DFT results

We ran MACE-MPA-0 (machine-learned potential) on Pr2CoZrO6 (Fm-3m) (remark: without LO-TO splitting) and found that its top optical phonon is 661 cm⁻¹.
When rhombohedral LaLuO3 (lanthanum lutetium oxide) (R-3c, no. 167) is calculated with PBEsol (remark: without LO-TO splitting), the top optical phonon is 654 cm⁻¹.
We ran GFN1-xTB (tight binding) on hexagonal MoZrSe4 (P-6m2, no. 187) (remark: doubtful: it relaxed to a cell whose proportions differ from the given one's by over 8%; without LO-TO splitting) and found that its top optical phonon is 265 cm⁻¹.
We ran LDA on GeHfO4 (F-43m) (remark: without LO-TO splitting) and found that its top optical phonon is 1032 cm⁻¹.